Calculated properties

| Compound | Space group | Case | Functional | Result | expt. |
|---|---|---|---|---|---|
| ZrHfY$_3$RbO$_9$ | P2$_1$/m | - | DFT-PBEsol | density ρ 6.08 g cm⁻³; energy relative to competing phases 49 meV per atom | - |
| MgSO4 | R-3c | no spin | DFT-r2SCAN | density ρ 2.76 g cm⁻³; cohesion energy 4.77 eV atom⁻¹ | MgSO4 (orthorhombic, Cmcm): density 2.96 g/cm³; MgSO4 (phase not stated): cohesive energy 2708.1 kJ/mol (enthalpy of atomisation at 298 K) |
| MnSnSi2O6 | C2/c | - | r²SCAN+U | density ρ 4.40 g cm⁻³; energy relative to competing phases 63 meV per atom | - |
| Ti$_3$Sc$_2$Ca$_3$O$_{12}$ | Ia$\bar{3}$d | - | DFT-r2SCAN | density ρ 3.56 g cm⁻³; energy relative to competing phases 2 meV per atom; cohesion energy 6.67 eV atom⁻¹ | - |
| Al$_2$NiSc | Cmcm | - | r²SCAN+rVV10 | density ρ 4.18 g cm⁻³; energy relative to competing phases -50 meV per atom; cohesion energy 4.83 eV atom⁻¹; DOS at the Fermi level 0.40 per eV per atom | - |
| HfBaTe$_3$ | Pnma | - | r²SCAN+rVV10 | density ρ 6.95 g cm⁻³; energy relative to competing phases 0 meV per atom; cohesion energy 4.71 eV atom⁻¹ | - |
| ternary skutterudite Rh2Ge3Se3 | R-3 | - | r²SCAN+rVV10 | density ρ 7.00 g cm⁻³; energy relative to competing phases -49 meV per atom; cohesion energy 4.55 eV atom⁻¹ | RhGe1.5Se1.5 (alloy, trigonal, R-3): density 7.04 g/cm³ (calculated from X-ray cell) |
| InLaSe$_2$ | R$\bar{3}$m | - | DFT-r2SCAN | density ρ 5.35 g cm⁻³; energy relative to competing phases 86 meV per atom; cohesion energy 4.40 eV atom⁻¹ | - |
| Fe$_3$Ti$_2$Sb$_2$ | R3m | - | DFT-r2SCAN | density ρ 7.89 g cm⁻³; energy relative to competing phases 101 meV per atom; cohesion energy 4.29 eV atom⁻¹; DOS at the Fermi level 0.20 per eV per atom | - |
| Ac$_2$BaO$_4$ | R$\bar{3}$m | - | r²SCAN+rVV10 | density ρ 8.16 g cm⁻³; energy relative to competing phases 9 meV per atom; cohesion energy 6.46 eV atom⁻¹ | - |
| Ba2NiPtO6 | Pmn21 | - | r²SCAN+U | density ρ 7.19 g cm⁻³; energy relative to competing phases 8 meV per atom | - |
| T2-Al$_2$MgC$_2$ | - | - | DFT-r2SCAN | density ρ 2.99 g cm⁻³; energy relative to competing phases -38 meV per atom; cohesion energy 5.02 eV atom⁻¹ | - |
| Au$_3$Ca$_2$Sb | Pmm2 | - | DFT-r2SCAN | density ρ 9.43 g cm⁻³; energy relative to competing phases 50 meV per atom; cohesion energy 3.62 eV atom⁻¹; DOS at the Fermi level 0.35 per eV per atom | - |
| Th$_3$Si$_4$ | Immm | - | DFT-r2SCAN | density ρ 8.47 g cm⁻³; cohesion energy 5.90 eV atom⁻¹; DOS at the Fermi level 0.59 per eV per atom | - |
| Na$_3$C$_2$As | P$\bar{3}$m1 | - | DFT-r2SCAN | density ρ 2.41 g cm⁻³; energy relative to competing phases 16 meV per atom; cohesion energy 3.91 eV atom⁻¹; DOS at the Fermi level 0.11 per eV per atom | - |
| ordered W$_{0.5}$Mo$_{0.5}$Se$_2$ | Pmma | - | r²SCAN+rVV10 | density ρ 7.98 g cm⁻³; energy relative to competing phases -1 meV per atom; cohesion energy 4.89 eV atom⁻¹ | - |
| Ir$_4$Mn$_5$NaAs | P4/nmm | - | DFT-r2SCAN | density ρ 11.42 g cm⁻³; energy relative to competing phases 26 meV per atom; cohesion energy 4.92 eV atom⁻¹; DOS at the Fermi level 0.40 per eV per atom | - |
| InTe-I | - | - | r²SCAN+rVV10 | density ρ 6.28 g cm⁻³; energy relative to competing phases 67 meV per atom; cohesion energy 2.95 eV atom⁻¹ | density 6.29 g/cm³ (tetragonal) |
| CoGe$_2$ | I4/mcm | - | DFT-r2SCAN | density ρ 8.25 g cm⁻³; energy relative to competing phases 130 meV per atom; cohesion energy 4.10 eV atom⁻¹; DOS at the Fermi level 0.36 per eV per atom | CoGe2 (face-centered orthorhombic): density 7.5 g/cm³ |
| Al3SbTe3 | P-3m1 | - | r²SCAN+rVV10 | density ρ 4.24 g cm⁻³; cohesion energy 3.44 eV atom⁻¹ | - |
| Tc$_2$CrV$_2$Ti | Cmmm | - | DFT-r2SCAN | density ρ 7.97 g cm⁻³; energy relative to competing phases 99 meV per atom; cohesion energy 5.31 eV atom⁻¹; DOS at the Fermi level 0.63 per eV per atom | - |
| MoTiBC | Cmcm | - | DFT-r2SCAN | density ρ 6.67 g cm⁻³; energy relative to competing phases -16 meV per atom; cohesion energy 6.80 eV atom⁻¹; DOS at the Fermi level 0.29 per eV per atom | - |
| Nd$_{14}$O$_{20}$Se | P$\bar{3}$ | - | r²SCAN+U | density ρ 7.09 g cm⁻³; energy relative to competing phases 52 meV per atom | - |
| Nb$_3$NiF$_{18}$ | P$\bar{1}$ | - | r²SCAN+rVV10 | density ρ 3.97 g cm⁻³; energy relative to competing phases 24 meV per atom; cohesion energy 4.96 eV atom⁻¹ | - |